{"formula": "Co-Pd compound Co3Pd", "sg": "Imm2", "case": "(100) surface plane, 5.1 Å thick film", "xc": "DFT (PBEsol)", "DOS within ~0.2 eV of E_F [states/eV per atom]": 1.266, "spin polarization around the Fermi energy [%]": -73.34, "highest spin magnetic moment among all atomic sites [μ_B]": 1.926}